DFT (PBE) run on ZrTaCN (P3m1), C_N[0] defect, 36-atom supercell, referenced to the pure elements finished: defect formation energy = 1.5 eV
WC run on In2Ga3As3Sb2 (Cm), neutral Sb-on-In antisite (next to 1 As and 3 Sb), 30-atom cell, from the pure elements (remark: doubtful: it includes the strain energy of another functional's geometry) finished: defect formation energy = 1.4 eV
r2SCAN meta-GGA run on HfZrSe3Te (P3m1), V_Hf[0] defect, 24-atom supercell, referenced to the pure elements (remark: doubtful: it includes the strain energy of another functional's geometry) finished: defect formation energy = 5.1 eV
DFT-LDA run on ordered Si0.5Ge0.25Sn0.25 (Pmm2), Sn_Si[0] defect (next to 2 Si and 2 Sn), in-plane biaxial strain of +2%, (001)-oriented ({001} in the tetragonal setting), supercell size 32 atoms, elemental reference states finished: defect formation energy = 0.1 eV
PET-OMat-S+D3(BJ) (machine-learned potential) run on Bi2Sb2S3Te3 (Cm), V_S[0] defect (site 1 of 3), 30-atom supercell, referenced to the pure elements finished: defect formation energy = 2.0 eV
DFT (PBE) run on SiGe3N4O2 (P1), neutral Ge vacancy (site 1 of 3), 30-atom cell, from the pure elements (remark: doubtful: it includes the strain energy of another functional's geometry) finished: defect formation energy = 9.8 eV
SevenNet-l3i5 (machine-learned potential) run on RuPdSi4 (R-3m), V_Ru[0] defect, 24-atom supercell, referenced to the pure elements finished: defect formation energy = 1.8 eV
DFT-LDA run on ScNbS2Se2 (P3m1), S_i[0] defect, 24-atom supercell, referenced to the pure elements (remark: doubtful: it includes the strain energy of another functional's geometry) finished: defect formation energy = -1.3 eV
DFT (PBE) run on ordered PtS0.25Se1.75, V_Pt[0] defect (site 3 of 3) in a sheet, 24-atom supercell, referenced to the pure elements finished: defect formation energy = 3.4 eV
PBE+D4 run on theta-Al2O3, V_O[0] defect (site 2 of 3), aluminum-rich, 30 atoms/cell (remark: doubtful: it includes the strain energy of another functional's geometry) finished: defect formation energy = 1.3 eV
DFT-LDA run on ZrTiBr3Cl3 (P31m), neutral Ti interstitial, 24-atom cell, from the pure elements (remark: doubtful: it includes the strain energy of another functional's geometry) finished: defect formation energy = 1.0 eV
vdW-DF-cx run on Ge3Si3N8 (P-6), neutral N vacancy (next to 2 Ge and 1 Si), 28-atom cell, from the pure elements (remark: doubtful: it includes the strain energy of another functional's geometry) finished: defect formation energy = 3.0 eV
DFT (PBEsol) run on Ba2TaSnO6 (P4/mmm), Ta_Sn[0] defect, 40-atom supercell, referenced to the pure elements finished: defect formation energy = -3.0 eV
DFT (PBEsol) run on perovskite-type RbNbO3 (Amm2), V_O[0] defect (next to 1 Nb), 30-atom supercell, referenced to the pure elements finished: defect formation energy = 5.1 eV
PET-OMat-S+D3(BJ) (machine-learned potential) run on InAl2BP4 (P3m1), V_Al[0] defect (site 2 of 2), 32-atom supercell, referenced to the pure elements finished: defect formation energy = 3.8 eV
SevenNet-l3i5 (machine-learned potential) run on D03 Cu3Al, Al_Cu[0] defect (next to 8 Cu), aluminum-rich, 32 atoms/cell finished: defect formation energy = -0.6 eV
PBE+D3(BJ) run on ordered In0.5Ga0.5N (P3m1), V_N[0] defect (next to 1 Ga and 3 In), 36-atom supercell, referenced to the pure elements (remark: doubtful: it includes the strain energy of another functional's geometry) finished: defect formation energy = 1.3 eV
r2SCAN meta-GGA run on Zr2W2C3 (R3m), C_i[0] defect, 28-atom supercell, referenced to the pure elements finished: defect formation energy = 0.2 eV
DFT (PBEsol) run on ZrMoN2 (P3m1), V_N[0] defect, -0.5% biaxial strain in the (0001) plane of the ordered structure, 36-atom supercell, referenced to the pure elements finished: defect formation energy = 1.1 eV
rev-vdW-DF2 run on WMoS4 (P-6m2), neutral Cu interstitial, 24-atom cell, from the pure elements finished: defect formation energy = 1.5 eV
PET-OMat-S (machine-learned potential) run on A15 Nb3Pb, V_Pb[0] defect, lead-rich, 32 atoms/cell finished: defect formation energy = 2.9 eV
r2SCAN meta-GGA run on Cu2Al3 (P-1), neutral Al-on-Cu antisite, 35-atom cell, Cu-rich (remark: doubtful: it includes the strain energy of another functional's geometry) finished: defect formation energy = 0.7 eV
DFT (PBEsol) run on AlBNAs (Cm), neutral H interstitial, under -1.5% of biaxial strain in the (10-10) plane (on the ordered crystal's own axes), 36-atom cell, from the pure elements finished: defect formation energy = 0.7 eV
PBE+D3 run on CsKAg4Cl4IBr (Pm), H_i[0] defect, 24-atom supercell, referenced to the pure elements (remark: doubtful: it includes the strain energy of another functional's geometry) finished: defect formation energy = 0.9 eV